Computed values

A C atom (in a molecule with no bond to the surface; bonded to 3 H and C) of intact adsorbed butanal on (101)-oriented α-cristobalite SiO2 with surface concentrations of 2.4 × 10¹⁴ OSi(CH3)3/cm² and 2.4 × 10¹⁴ OH/cm² (surface concentration Γ = 0.61 nm⁻²) was studied in HSE06 ΔSCF on r2SCAN+rVV10 geometries (remark: not checked against measurements; one of several forms of this termination; at best metastable, as a reacted form is lower), where its core-level C 1s binding-energy shift (relative to C bonded to 3 H and C in gaseous butanal) equals -0.65 eV. Within r2SCAN, an O vacancy holding one H in amorphous In-Ti oxide (In:Ti = 5:1) (mean over sites) (remark: a learned potential made the glass; not checked against measurements; the RPA puts such levels lower in energy; single trapped electrons weren't searched, and may be lower in hybrids; some of its traps are shallow in r2SCAN, and may ionise in a larger cell; leaves out sites that trap nothing; at some sites another trap is over 1 eV lower) is found to have a (+1/−1) CTL below the CBM of -0.92 eV and a trap depth below EC of the (+1/-1) level, after any downhill migration hop in each charge state of -1.00 eV. Within TASK on r2SCAN geometries, Sn_B-doped cubic BN (F-43m) at 1.56% B-site occupancy (1.3×10^21 cm^-3) (periodic dopants in the neutral charge state, lattice vectors of the r2SCAN-relaxed undoped host, spin-orbit effects omitted) (remark: the same calculation in HSE06 missed its lab check) is found to have a calculated energy gap change of the dopant-free host with an equal number of excess electrons in a homogeneous neutralizing background of -0.031 eV, a m*_opt (undoped host + jellium, same electron concentration) of 0.396 m0 and a bare free-carrier plasmon energy of the impurity-free host with the same number of added electrons in jellium of 2.15 eV. Within ωB97M-V//ωB97X-D3(BJ), the gas-phase dissociative electron attachment e⁻ + Mn(EtCp)(OH) → Mn(OH)⁻ + EtCp (remark: not checked against measurements) is found to have a thermochemical threshold Eth(0 K) of 2.17 eV.